DFT results

the Ru(0001) surface with adsorbed Ru(cyclo[CH₂CHCHCHCHCH])(CO)₃ was studied in optB88-vdW//rev-vdW-DF2 (remark: the same calculation in rev-vdW-DF2 missed its lab check; some starts fell apart, so it may be short-lived), where its formation energy referenced to solid Ru and gas-phase CH₄, H₂O and H₂ equals 8.53 eV.

Within optB88-vdW//rev-vdW-DF2, CH₃C(CH)CH₃/Ni(111) (remark: the same calculation in rev-vdW-DF2 missed its lab check) is found to have a formation energy ΔEf with respect to gaseous CH₄ and H₂ of 2.74 eV.